YSc2In3Se6 (C2/m), Cl substituting for Se (site 1 of 2), 1 in 18 / r²SCAN (remark: doubtful: the cells may differ in a second way, such as a distortion that only some of them made, so their differences needn't come from the stated change) / unit-cell parameter a 6.850 angstrom / b 11.85 angstrom / cell parameter along the c axis 8.341 angstrom / average distance from the impurity site to the 6 nearest atoms 3.195 angstrom / lattice volume change on a per-atom basis 2.550 %
orthorhombic RbSnBi (No. 36) / r²SCAN / unit-cell parameter a 4.575 angstrom / b 7.890 angstrom / cell parameter along the c axis 13.70 angstrom / density ρ 5.549 g/cc / average distance from each atom to its closest neighbor 3.255 angstrom / mean separation ⟨d⟩ between rubidium and its 16 closest neighbors 4.305 angstrom